Calculated properties

Y3Sc6Tl2PbC3 (space group P4/mmm)
functional: anisotropic Eliashberg theory in r2SCAN
anisotropic Eliashberg Tc (r2SCAN): 0.0 K

Zr2Ga (space group I4/mcm)
functional: anisotropic Eliashberg theory in r2SCAN
anisotropic Eliashberg Tc (r2SCAN): 2.2 K
observed: superconducting temperature 0.38 K (C16)

Y3Al2Si4 (space group P-6m2)
functional: anisotropic Eliashberg theory in r2SCAN
anisotropic Eliashberg Tc (r2SCAN): 3.9 K

LaTh2 (space group I4/mmm)
functional: anisotropic Eliashberg theory in r2SCAN
anisotropic Eliashberg Tc (r2SCAN): 9.8 K

PtCuBe (space group Cmcm)
functional: anisotropic Eliashberg theory in r2SCAN
anisotropic Eliashberg Tc (r2SCAN): 0.0 K

YBeCl (space group P-3m1)
functional: anisotropic Eliashberg theory in r2SCAN
anisotropic Eliashberg Tc (r2SCAN): 2.4 K

YSn4As5 (space group I4/m)
functional: anisotropic Eliashberg theory in r2SCAN
anisotropic Eliashberg Tc (r2SCAN): 2.0 K

MoH2 (space group Fm-3m)
functional: anisotropic Eliashberg theory in r2SCAN
anisotropic Eliashberg Tc (r2SCAN): 12.6 K